Simulation summary

compound, space group, system, theory, result
4H-SiC, -, "carbon–carbon complex (C_i–C_i), 4H polytype, charge +1, Cs symmetry, atom: one of the defect's two C, with 2 C and 1 Si as neighbours", r²SCAN, "Einstein wavenumber ν̃_E in the stiffest direction with the remaining atoms held fixed 1402 cm-1; ν̃_E (intermediate-stiffness axis, all other atoms fixed) 900 cm-1; Einstein wavenumber along the softest principal axis (all other atoms fixed) 413 cm-1"
β-Ga2O3, C2/m, "Hf on Ga's site next to interstitial O, charge +1, at a 6-fold site of Ga and a 3-fold site of O, C1 symmetry, atom: the defect's O, with 1 O, 1 Ga and 1 Hf as neighbours", RPBE at r²SCAN's lattice, Einstein wavenumber ν̃_E in the stiffest direction with the remaining atoms held fixed 513 cm-1